DFT results

crystal, theory, breaking C–C bond length in the transition state [angstrom], "abs(ν_imag) at the TS, rigid slab [cm⁻¹]", net charge on the adsorbate at the saddle point (Bader partitioning) [e], zero-point energy contribution to the forward activation barrier [eV]
CH2C(O)CHC(CH)O* → CH2C(O)CHCO* + CH* on Pt(111), rev-vdW-DF2, 1.84, 512, -0.44, -0.10
the reaction C2H4* → 2 CH2* on Hf/N-terminated HfN(100), rev-vdW-DF2, 2.32, 440, -1.41, -0.10
carbon-depositing step CCO* → CO* + C* on the (100) face of rhodium, rev-vdW-DF2, 1.69, 421, -0.62, -0.08